Computed values

Within rVV10, delta-GaSe in P63mc (-2% uniaxial strain along [1-100]) is found to have a wavenumber of the lowest-lying optical phonon at the Brillouin zone centre (negative if imaginary) of 11.80 1/cm.
SnCd5S4Se2 in P-3m1 was studied in r2SCAN+rVV10, where its E_f equals -0.70 eV atom⁻¹.
Ga2InAuLa in C2 was studied in rev-vdW-DF2, where its density of electronic states g(E) within roughly 0.4 eV on either side of the Fermi level equals 0.333 states/eV per atom.
Within PET-MAD-S 1.6 (machine-learned potential), Nb4Co3Ir in I4/mmm (-3% uniaxial strain along [110]) is found to have a strain energy Es of 1.458 meV/atom and a tension-positive uniaxial stress of -1.048 GPa.